Q: What does DFT-r2SCAN give for an Co atom dissolved interstitially in amorphous Si4O5N2 (defect charge -1, energetically preferred site of each cell, arithmetic mean over cells) (remark: this method missed its lab check; a learned potential made the glass)?
A: The nearest-neighbor distance of Co is 2.00 angstrom.